DFT results

At the r²SCAN level, Sn3CuNi12 (No. 123) shows a volume of 12.1 Å³/atom.
According to r²SCAN, La2ZnTiO6 (R-3) has an electron density of states mass of 14 m_e, an effective density of conduction states at 300 K of 1.4e+21 per cm³, a distance to the next conduction band of 0.04 eV, a hole mass of 1.3 m_e, a hole density of states mass of 4.9 m_e and an effective density of valence states at 300 K of 2.7e+20 per cm³.